Task: estimate the DFT-PBE result for a (110) film of GaCo (about 12 Å thick, with Al for the outermost Ga).
Answer: WF 4.86 eV

Task: estimate the WC result for the (100) face of ordered Ta$_{0.5}$Nb$_{0.5}$N in Imm2 (4.4 Å film).
Answer: WF 3.67 eV

Task: estimate the DFT-PBEsol result for the (100) face of ordered Hf$_{0.25}$Zr$_{0.25}$Ti$_{0.5}$N in I4/mmm (11.0 Å film).
Answer: WF 2.49 eV

Q: What does optB88-vdW give for a neutral Sn vacancy in a sheet of SnSb2Te4 (28-atom cell)?
A: The WF is 5.17 eV.

Q: What does DFT-PBEsol give for a (001)-cut slab of intermetallic CaBi$_{2}$ (about 9 Å thick)?
A: The WF is 3.61 eV.

Q: What does DFT-PBEsol give for neutral V$_{Sn}$ in a sheet of tin oxide (SnO) (36-atom cell)?
A: The WF is 5.25 eV.

Task: estimate the DFT-r2SCAN result for the (100) face of Ca$_{2}$CuO$_{2}$Cl$_{2}$ in I4/mmm (3.8 Å film).
Answer: WF 5.28 eV

Task: estimate the DFT-PBE result for a two-dimensional (2D) nanosheet of ordered W$_{0.5}$Mo$_{0.5}$Te$_{2}$ in Pm (1 layer).
Answer: WF 4.41 eV

Q: What does DFT-r2SCAN give for the (010) face of titanium molybdenum nitride (Ti$_{3}$MoN$_{2}$) in Imm2 (4.2 Å film)?
A: The WF is 3.30 eV.

Task: estimate the DFT-PBE result for the (100) face of ordered Sc$_{0.6}$In$_{0.4}$N in C2/m (14.0 Å film).
Answer: WF 5.04 eV

Q: What does r2SCAN+rVV10 give for the (010) face of ruthenium nickel nitride (RuNi$_{3}$N) in C2/m (5.9 Å film)?
A: The WF is 4.95 eV.

Task: estimate the DFT-PBE result for the (110) face of TiNbCN in P4/mmm (6.6 Å film).
Answer: WF 3.35 eV

Q: What does DFT (LDA) give for the (100) face of cobalt nickel silicide (Co$_{2}$NiSi$_{6}$) in I4/mmm (3.8 Å film)?
A: The WF is 4.89 eV.

Task: estimate the DFT-PBEsol result for the (110) face of intermetallic Fe$_{2}$CoNi$_{2}$ in I4mm (5.2 Å film).
Answer: WF 4.80 eV

Task: estimate the DFT-PBEsol result for the (010) face of intermetallic Ta$_{2}$WMo$_{2}$ in Fmmm (9.1 Å film).
Answer: WF 4.75 eV

Task: estimate the DFT-PBE result for the (10$\bar{1}$0) face of Pb$_{2}$SnSeTe$_{2}$ in P$\bar{3}$m1 (3.9 Å film).
Answer: WF 4.05 eV

Q: What does DFT-PBE give for the (11$\bar{2}$0) face of cobalt nickel silicide (CoNiSi$_{4}$) in R$\bar{3}$m (5.7 Å film)?
A: The WF is 4.99 eV.

Q: What does PBE+D3(BJ) give for a sheet of alpha-TiCl3 in R-3 (1 layer)?
A: The WF is 5.21 eV.

Q: What does DFT-PBEsol give for the (11$\bar{2}$0) face of zirconium molybdenum nitride (ZrMoN$_{2}$) in P$\bar{6}$m2 (7.5 Å film)?
A: The WF is 3.77 eV.

Task: estimate the WC result for the (11$\bar{2}$0) face of lead tin telluride (PbSnTe$_{2}$) in R$\bar{3}$m (6.8 Å film).
Answer: WF 4.27 eV

Task: estimate the DFT (LDA) result for the (0001) surface of Lu in P63/mmc (13.4 Å film).
Answer: WF 3.62 eV
Experimentally, Lu (P63/mmc) has a work function of 3.14 eV (thermionic).

Q: What does DFT (LDA) give for a (100) film of Nb2Mo3 (about 13 Å thick ({211} on the underlying cubic axes), with Re for the outermost Mo)?
A: The WF is 4.76 eV.

Task: estimate the revPBE result for the (010) face of ordered NbAs$_{0.5}$P$_{0.5}$ in Imm2 (5.1 Å film).
Answer: WF 4.26 eV

Q: What does DFT-PBEsol give for a (11$\bar{2}$0)-cut slab of intermetallic SrLa (about 12 Å thick, with Na for the outermost Sr)?
A: The WF is 2.89 eV.

Q: What does DFT-r2SCAN give for the (0001) face of hcp Ag (7.1 Å film) (remark: doubtful: the k-mesh, or the interpolation on it, may be too coarse)?
A: The WF is 4.43 eV.
Experimentally, Ag (Fm-3m) has a work function of 4.26 eV (pure bulk).

Task: estimate the DFT-PBE result for the (10$\bar{1}$0) face of intermetallic RhPt in R$\bar{3}$m (3.9 Å film).
Answer: WF 5.16 eV

Task: estimate the AM05 result for a (10$\bar{1}$0)-cut slab of potassium rhodium fluoride (K$_{2}$RhF$_{6}$) (about 10 Å thick, with Na for the outermost K).
Answer: WF 5.96 eV

Task: estimate the DFT-PBEsol result for the (010) face of ordered TaGe$_{0.5}$Si$_{1.5}$ in Amm2 (9.3 Å film).
Answer: WF 4.21 eV

Q: What does PBE+D3(BJ) give for a sheet of HfSnSe2Te2 in Pm (2 layers) (remark: doubtful)?
A: The WF is 5.05 eV.

Q: What does DFT-r2SCAN give for the (010) face of Zr$_{4}$CN$_{3}$ in C2/m (4.8 Å film)?
A: The WF is 3.51 eV.

Q: What does DFT-PBE give for the (11$\bar{2}$0) face of δ-WN in P$\bar{6}$m2 (5.7 Å film)?
A: The WF is 4.42 eV.
In the lab, WN (phase not stated) shows a work function of 5 eV (capacitor top electrode material).

Task: estimate the DFT-r2SCAN result for a two-dimensional (2D) nanosheet of CdI2-type FeI$_{2}$ (1 layer) (remark: not the ground state).
Answer: WF 4.98 eV